DFT results

When the reaction Y-O + HF → Y-F + H-O of one molecule with one Y-O bond in Y₂O₃ in non-crystalline form (at one 3.91 Å bond picked for a low transition state, with the attacked Y bonded to 5 O, and the leaving O to 3 Y at angles of 81°, 89° and 136° to the bond, in the product) is calculated with r2SCAN+rVV10 (remark: a learned potential made the glass; other bonds change too; the molecule falls apart with no barrier; the attacked bond doesn't fully break), the internuclear distance r between the attacked yttrium and the leaving oxygen is 4.03 Å, the distance between the attacked Y and the F of the molecule is 2.33 Å, the distance between the F of the molecule and the transferred H is 1.44 Å and the interatomic distance between the departing O and the migrating H is 1.01 Å.